First-principles data

- ZnRbFr2F6 (No. 225): r2SCAN meta-GGA Zn 3d partial density of states at the Fermi level per eV per Zn atom 1.78, F 2p partial density of states at the Fermi level per eV per F atom 0.87
- LiGeN (P63mc): r2SCAN+rVV10 energy separation between the two highest valence bands 1.33 eV
- Sn3Au4MgSr2 (No. 115): r2SCAN meta-GGA interband contribution to ε2 at 3 eV 10, interband contribution to ε2 at 5 eV 5.7
- CrBa2F6 (No. 14): HSE06 hybrid DFT maximum absolute local magnetic moment on Cr (atomic-sphere integration) 3.08 μB
- NiV3 (No. 223): r2SCAN meta-GGA number of electrons in occupied 3d states per V atom 4.0, DOS-weighted average of E − EF over occupied V 3d states -1.94 eV, number of electrons in occupied 3d states per Ni atom 8.7, DOS-weighted average of E − EF over occupied Ni 3d states -2.79 eV
- AlIn2Zr (No. 119): r2SCAN meta-GGA In–Al nearest-neighbor distance 2.95 Å, Zr–In nearest-neighbor distance 2.95 Å
- La3Ag2Al (P4/mmm): r2SCAN meta-GGA formation enthalpy -0.31 eV atom⁻¹
- Cr2MnZnN (Amm2): r2SCAN meta-GGA number of electrons in occupied 2p states per N atom 4.3, DOS-weighted average of E − EF over occupied N 2p states -6.21 eV